DFT results

Q: What does r²SCAN give for a complex of vanadium at the Si position and B at the Si position in 4H-carborundum (4H, 0 charge state, two Si sites coordinated by 4 C (1.89–1.90 Å) and by 4 C (1.88–1.89 Å) respectively) (remark: such values missed their lab check)?
A: The Si 2p XPS binding energy shift from the pristine host (initial-state approximation, one atom 3.8 Å away from the defect center) is -0.12 eV, the Si 2p binding-energy shift from the defect-free crystal in the initial-state approximation (average of 2 atoms 4.0 Å from the defect center) is -0.16 eV, the Si 2p binding-energy shift from the defect-free crystal in the initial-state approximation (average of 2 atoms 4.1 Å from the defect center) is 0.16 eV, the Si 2p binding-energy shift from the defect-free crystal in the initial-state approximation (average of 2 atoms 4.3 Å from the defect center) is -0.16 eV and the Si 2p XPS binding energy shift from the pristine host (initial-state approximation, one atom 4.7 Å away from the defect center) is 0.17 eV.

Task: estimate the RPBE ΔSCF on r²SCAN+rVV10 geometries result for a C atom (in C8H20N2Si; bonded to N and 3 C; C-N 1.49 Å, C-C 1.53 Å) of reacted SiH2(NHtBu)2 (split into C8H20N2Si (on Ir) and 2 × H (on Ir)) on bare Ir(111) surface (coverage 0.63 × 10¹⁴ cm⁻²) (remark: not checked against measurements; other products may be lower; a charge-transfer final state, so the main line may lie higher).
Answer: core-level C 1s binding-energy shift (relative to C bonded to N and 3 C in gaseous SiH2(NHtBu)2, after adding the adsorbate-free surface's work function) -0.23 eV

Task: estimate the PBEsol on r²SCAN geometries result for Rh impurity in trinickel silicide in Pm3̄m (rich limits from the elemental reference phases or the onset of spontaneous vacancy formation, neglecting secondary compound phases) (remark: not checked against measurements).
Answer: equilibrium interstitial diffusion activation energy Q in the Ni-rich limit, measured from its lowest-energy site 4.81 eV and equilibrium interstitial diffusion activation energy Q in the Si-rich limit, measured from its lowest-energy site 5.51 eV

Q: What does r²SCAN give for Be interface diffusion at the Rh(111) ∥ α-quartz SiO₂(0001) CSL interface (O-terminated) (domain-matched at 13:4 surface unit cells, 13.9° twist, SiO₂ carrying strains of -1.5% and -1.5%) (remark: this method missed its lab check; an idealized interface)?
A: The ΔE_seg (reference: most stable solute site in bulk Rh, negative = segregation favored) is -3.31 eV.

Task: estimate the PBEsol ΔSCF on r²SCAN+rVV10 geometries result for a surface Rh atom (bonded to 9 Rh, and to C of the adsorbate; 0.1 Å above the adsorbate-free surface's top heavy atom) beside intact adsorbed CoCp2 on bare Rh(111) surface (coverage 1.01 × 10¹⁴ cm⁻²) (remark: its lab check passed, but had no case like this; partly dissociated, with a bond stretched by over 18%; includes a rearrangement of the slab).
Answer: BE(Rh 3d5/2) relative to the Fermi edge with single-line experimental calibration 307.00 eV and ΔBE(Rh 3d5/2) vs. the substrate peak -0.22 eV

Task: estimate the r²SCAN-D4/SMD//B3LYP-D4 with no outer waters result for the aqueous conversion of [As(PO4)(OH)2]²⁻ (trigonal pyramidal, singlet, ligand bound by 1 phosphoryl O) to [AsO(HPO4)(OH)]²⁻ (trigonal pyramidal, singlet, ligand bound by 1 phosphoryl O, protonated at phosphoryl O) (balanced by liquid water; ligand, in any protonation state: phosphate) (remark: not checked against measurements).
Answer: ΔG°(25 °C) 7.0 kJ mol⁻¹

Task: estimate the HSE result for Rh on Ti's site in tetragonal SrTiO3 in I4/mcm (charge 0, spin 1/2, about C1 symmetry, nucleus: Ti with 6 O at 1.87 to 2.04 Å, 3.95 Å from the atom with the most spin) (remark: not checked against measurements; some of the distortion may be the host's own).
Answer: ⁴⁷Ti quadrupolar coupling constant 3.51 MHz and nuclear quadrupole coupling asymmetry η 0.32

Task: estimate the HSE06 on r²SCAN geometries result for an In atom (bonded to 5 O at 2.07 to 2.21 Å) in amorphous indium-gallium oxide (3:1 In:Ga) (pristine structure from quench run 5) (remark: such values missed their lab check, which had only other elements; a learned potential made the glass; the sign means little, as η is near 1).
Answer: quadrupole coupling constant C_Q of ¹¹⁵In -249 MHz